DFT results

Within r2SCAN, RuSbO₄ (P2₁/c, monoclinic) (300 K) is found to have a median free path (heat carriers) of 100 nm, a median speed (heat carriers) of 3.9 km/s and a median lifetime (heat carriers) of 24 ps.